DFT results

At the PBEsol level, Sr2BiNbO6 in I4/m (at 5 GPa) shows a volume per atom of 14.1 Å^3/atom.